Calculated properties

the gas-phase reaction cyclo[C(CH2CH3)CH2CH2CH2CH] → cyclo[C(CH2CH3)CH2CH2CHCH] + H
functional: rev-vdW-DF2//PBE0-D3(BJ)
remark: not checked against measurements
ΔH$_{rxn}$ at 298 K: 339.7 kJ/mol

gas-phase reaction MoCl5 + Si(O)(OSiH3)2 → Mo(OSiCl(OSiH3)2)Cl4, second reactant: a molecular model of a silanone, which is an Si=O; surface modeled: silica
functional: ωB97M-V//ωB97X-D3(BJ)
remark: not checked against measurements
heat of reaction ΔH at 298 K: -329.4 kJ/mol
ΔG$_{rxn}$ (100 °C, 1 bar): -254.8 kJ/mol
ΔG$_{rxn}$ (200 °C, 1 bar): -234.6 kJ/mol
ΔG$_{rxn}$ (300 °C, 1 bar): -214.6 kJ/mol
ΔG$_{rxn}$ (400 °C, 1 bar): -194.8 kJ/mol